Simulation summary

When Mg₅Zn₁₁O(OH)₁₅F₁₅ (P1) is calculated with DFT-r2SCAN, the net magnetic moment is 0.00 μB per atom.
We ran r2SCANh on BiAuO₂ (Cmcm) and found that its net magnetic moment is 0.00 μB per atom.
When ScHf₈Mo₄Sn₃B₂₀ (P3̄m1) is calculated with DFT-r2SCAN, the net magnetic moment is 0.00 μB per atom.
When Ni₉Si₂As (P3̄m1) is calculated with DFT-r2SCAN, the net magnetic moment is 0.00 μB per atom.